Calculated properties

1. ZnInGaO4 in R3m, rhombohedral, germanium incorporated on the gallium sublattice (Ge_{Ga}), modeled as ordered, 1 x 10^20 defects per cm^3 of charge +1, ignoring phonon scattering by free carriers, mean over all directions: PBEsol (partly with r2SCAN force constants) + T-matrix and Boltzmann transport (remark: the same calculation in r2SCAN missed its lab check on dopants that give free carriers; the real, disordered material conducts heat much less well) lattice thermal conductivity κ_L at 300 K in the mass-only approximation for defect scattering 23.2 W/m-K
2. α-Al2O3 in R-3c, C on O's site, charge -1, 1 unpaired electron, no free-carrier scattering, 1e20 defects/cm³, averaged over directions: r2SCAN + T-matrix and Boltzmann transport (remark: this method missed its lab check on dopants that give free carriers; the defect's scattering is probably a little low; leaves out scattering by the defect's spin or reorientation) κ_lat at 300 K with the defect modeled as a pure force-constant perturbation 36.7 W/m-K
3. 4H-SiC, germanium incorporated on the carbon sublattice (Ge_{C}), polytype 4H, C h-site, defect charge +2, spin 2S = 2, no carrier-phonon scattering, N_def = 1×10²⁰ cm⁻³, orientational average: r2SCAN + T-matrix and Boltzmann transport (remark: this method missed its lab check on dopants that give free carriers; leaves out scattering by the defect's spin or reorientation; rough, as its electronic state depends on the k-points; the force constants are rough; sensitive to a small gap between the defect's levels) lattice thermal conductivity κ_L at 300 K in the mass-only approximation for defect scattering 201 W/m-K
4. cassiterite (SnO2), V_O, defects of charge +2 at 1 × 10²⁰ cm⁻³, no scattering by free electrons or holes: HSE06 (partly with r2SCAN force constants) + T-matrix and Boltzmann transport (remark: the same calculation in r2SCAN missed its lab check on dopants that give free carriers; the defect's scattering is probably a little low; a lower structure may have been missed; this charge state may not be the stable one) phonon thermal conductivity normal to the c-axis at 300 K 29.4 W/m-K, lattice thermal conductivity along the c axis at 300 K 45.0 W/m-K
5. C in Fd-3m, interstitial Mo, neutral, 1e20 defects/cm³: HSE06 (partly with r2SCAN force constants) + T-matrix and Boltzmann transport (remark: the same calculation in r2SCAN missed its lab check; from a small supercell, whose images affect the defect strongly) phonon thermal conductivity at 300 K including only the defect's force-constant perturbation and not its mass 866 W/m-K
6. ZB InP, selenium incorporated on the phosphorus sublattice (Se_{P}), defects of charge +1 at 1 × 10²⁰ cm⁻³, no scattering by free electrons or holes: r2SCAN + T-matrix and Boltzmann transport (remark: this method missed its lab check on dopants that give free carriers; the defect's scattering is probably a little low) lattice thermal conductivity (T = 300 K, boundary mean free path Λ_b = 20 nm) 4.35 W/m-K, lattice thermal conductivity (T = 300 K, boundary mean free path Λ_b = 100 nm) 10.5 W/m-K, lattice thermal conductivity (T = 300 K, boundary mean free path Λ_b = 1000 nm) 21.6 W/m-K
7. diamond cubic Si in Fd-3m, Sb on Si's site, charge +1, no free-carrier scattering, 1e20 defects/cm³: PBEsol (partly with r2SCAN force constants) + T-matrix and Boltzmann transport (remark: the same calculation in r2SCAN missed its lab check on dopants that give free carriers) lattice thermal conductivity κ_L at 300 K in the mass-only approximation for defect scattering 64.2 W/m-K, κ_lat at 300 K with the defect modeled as a pure force-constant perturbation 121 W/m-K
8. monoclinic Ga2O3, magnesium incorporated on the gallium sublattice (Mg_{Ga}), octahedral Ga site, -1 charge state, free-carrier scattering neglected, defect concentration 1×10²⁰ cm⁻³, directionally averaged: HSE06 (partly with r2SCAN force constants) + T-matrix and Boltzmann transport (remark: the same calculation in r2SCAN missed its lab check on dopants that give free carriers; the defect's scattering is probably a little low) κ_lat at 300 K with the defect modeled as a pure force-constant perturbation 15.9 W/m-K
9. zinc-blende GaP in F-43m, cubic, copper incorporated on the gallium sublattice (Cu_{Ga}), defects of charge -2 at 1 × 10²⁰ cm⁻³, no scattering by free electrons or holes: HSE06 (partly with r2SCAN force constants) + T-matrix and Boltzmann transport (remark: the same calculation in r2SCAN missed its lab check on dopants that give free carriers; the change in the bonds probably reaches beyond the atoms calculated) lattice thermal conductivity κ_L at 300 K in the mass-only approximation for defect scattering 112 W/m-K
10. beta-Si3N4 in P63/m, hexagonal, erbium incorporated on the silicon sublattice (Er_{Si}), defects of charge -1 at 1 × 10²⁰ cm⁻³, no scattering by free electrons or holes: HSE06 (partly with r2SCAN force constants) + T-matrix and Boltzmann transport (remark: the same calculation in r2SCAN missed its lab check on dopants that give free carriers; the defect's scattering is probably a little low; this method makes the pure crystal's conductivity far too high) phonon thermal conductivity normal to the c-axis at 300 K 38.3 W/m-K, lattice thermal conductivity along the c axis at 300 K 71.5 W/m-K
11. cubic BAs in F-43m, Ru on B's site, charge +1, no free-carrier scattering, 1e20 defects/cm³: r2SCAN + T-matrix and Boltzmann transport (remark: this method missed its lab check on dopants that give free carriers) lattice thermal conductivity (T = 300 K, boundary mean free path Λ_b = 20 nm) 18.6 W/m-K, lattice thermal conductivity (T = 300 K, boundary mean free path Λ_b = 100 nm) 48.7 W/m-K, lattice thermal conductivity (T = 300 K, boundary mean free path Λ_b = 1000 nm) 92.0 W/m-K
12. wurtzite AlN in P63mc, hexagonal, oxygen interstitial (O_{i}), direction-averaged value for charge-neutral defects: HSE06 (partly with r2SCAN force constants) + T-matrix and Boltzmann transport (remark: the same calculation in r2SCAN missed its lab check) lattice thermal conductivity (LTC) with 1 × 10^17 defects/cm^3 at T = 300 K 340 W/m-K, phonon heat conductivity for 1 × 10¹⁸ defects per cubic centimetre at 300 K 335 W/m-K, κ_lat(300 K) at a defect concentration of 1×10¹⁹ cm⁻³ 302 W/m-K, lattice thermal conductivity (LTC) with 1 × 10^20 defects/cm^3 at T = 300 K 188 W/m-K, phonon thermal conductivity at 300 K and a defect density of 1 × 10²¹ cm⁻³ 73.5 W/m-K
13. ZB GaAs, tin incorporated on the gallium sublattice (Sn_{Ga}), defects of charge +1 at 1 × 10²⁰ cm⁻³, no scattering by free electrons or holes: PBEsol (partly with r2SCAN force constants) + T-matrix and Boltzmann transport (remark: the same calculation in r2SCAN missed its lab check on dopants that give free carriers; the defect's scattering is probably a little low) lattice thermal conductivity (T = 300 K, boundary mean free path Λ_b = 20 nm) 5.58 W/m-K, lattice thermal conductivity (T = 300 K, boundary mean free path Λ_b = 100 nm) 11.6 W/m-K, lattice thermal conductivity (T = 300 K, boundary mean free path Λ_b = 1000 nm) 21.0 W/m-K
14. wurtzite BeO, sulfur incorporated on the oxygen sublattice (S_{O}), uncharged defects at 1E20/cm3, mean over crystal directions: r2SCAN + T-matrix and Boltzmann transport (remark: this method missed its lab check) lattice thermal conductivity (T = 300 K, boundary mean free path Λ_b = 20 nm) 45.5 W/m-K, lattice thermal conductivity (T = 300 K, boundary mean free path Λ_b = 100 nm) 103 W/m-K, lattice thermal conductivity (T = 300 K, boundary mean free path Λ_b = 1000 nm) 170 W/m-K
15. monoclinic ZrO2, antimony incorporated on the zirconium sublattice (Sb_{Zr}), charge state +1, free-carrier scattering neglected, defect concentration 1 × 10²⁰ cm⁻³, directionally averaged: HSE06 (partly with r2SCAN force constants) + T-matrix and Boltzmann transport (remark: the same calculation in r2SCAN missed its lab check on dopants that give free carriers; the defect's scattering is probably a little low; the host's anharmonic force constants fit less well than usual) lattice thermal conductivity (T = 300 K, boundary mean free path Λ_b = 20 nm) 4.64 W/m-K, lattice thermal conductivity (T = 300 K, boundary mean free path Λ_b = 100 nm) 6.48 W/m-K, lattice thermal conductivity (T = 300 K, boundary mean free path Λ_b = 1000 nm) 8.38 W/m-K
16. AlSb in F-43m, interstitial O, charge -2, no free-carrier scattering: r2SCAN + T-matrix and Boltzmann transport (remark: this method missed its lab check on dopants that give free carriers; the defect's scattering is probably a little low) lattice thermal conductivity (LTC) with 1 × 10^17 defects/cm^3 at T = 300 K 62.4 W/m-K, phonon heat conductivity for 1 × 10¹⁸ defects per cubic centimetre at 300 K 59.1 W/m-K, κ_lat(300 K) at a defect concentration of 1×10¹⁹ cm⁻³ 42.6 W/m-K, lattice thermal conductivity (LTC) with 1 × 10^20 defects/cm^3 at T = 300 K 18.3 W/m-K, phonon thermal conductivity at 300 K and a defect density of 1 × 10²¹ cm⁻³ 6.61 W/m-K
17. bixbyite In2O3 in Ia-3, As on O's site, charge +1, As relaxed off the site, no free-carrier scattering: r2SCAN + T-matrix and Boltzmann transport (remark: this method missed its lab check on dopants that give free carriers; the defect's scattering is probably a little low; rough, as it's largely extrapolated to long waves) phonon thermal conductivity at 300 K and a defect density of 1 × 10²¹ cm⁻³ 5.12 W/m-K
18. zinc-blende AlAs in F-43m, C on Al's site, charge +1, no free-carrier scattering: r2SCAN + T-matrix and Boltzmann transport (remark: this method missed its lab check on dopants that give free carriers; the defect's scattering is probably a little low) lattice thermal conductivity (LTC) with 1 × 10^17 defects/cm^3 at T = 300 K 100 W/m-K, phonon heat conductivity for 1 × 10¹⁸ defects per cubic centimetre at 300 K 98.4 W/m-K, κ_lat(300 K) at a defect concentration of 1×10¹⁹ cm⁻³ 84.8 W/m-K, lattice thermal conductivity (LTC) with 1 × 10^20 defects/cm^3 at T = 300 K 49.6 W/m-K, phonon thermal conductivity at 300 K and a defect density of 1 × 10²¹ cm⁻³ 22.4 W/m-K
19. rock-salt MgO, carbon incorporated on the oxygen sublattice (C_{O}), defects of charge -2, ignoring scattering from mobile carriers: HSE06 (partly with r2SCAN force constants) + T-matrix and Boltzmann transport (remark: the same calculation in r2SCAN missed its lab check on dopants that give free carriers; the defect's scattering is probably a little low) lattice thermal conductivity (LTC) with 1 × 10^17 defects/cm^3 at T = 300 K 54.8 W/m-K, phonon heat conductivity for 1 × 10¹⁸ defects per cubic centimetre at 300 K 54.7 W/m-K, κ_lat(300 K) at a defect concentration of 1×10¹⁹ cm⁻³ 53.7 W/m-K, lattice thermal conductivity (LTC) with 1 × 10^20 defects/cm^3 at T = 300 K 46.5 W/m-K, phonon thermal conductivity at 300 K and a defect density of 1 × 10²¹ cm⁻³ 29.8 W/m-K
20. wurtzite ZnO, vanadium incorporated on the zinc sublattice, charge state +3, free-carrier scattering neglected, defect concentration 1 × 10²⁰ cm⁻³, directionally averaged: HSE06 (partly with r2SCAN force constants) + T-matrix and Boltzmann transport (remark: the same calculation in r2SCAN missed its lab check on dopants that give free carriers) lattice thermal conductivity κ_L at 300 K in the mass-only approximation for defect scattering 53.3 W/m-K
21. BN in F-43m, cubic, hafnium incorporated on the boron sublattice (Hf_{B}), defects of charge +1 at 1 × 10²⁰ cm⁻³, no scattering by free electrons or holes: HSE06 (partly with r2SCAN force constants) + T-matrix and Boltzmann transport (remark: the same calculation in r2SCAN missed its lab check on dopants that give free carriers; from a small supercell, whose images affect the defect strongly) lattice thermal conductivity κ_L at 300 K in the mass-only approximation for defect scattering 334 W/m-K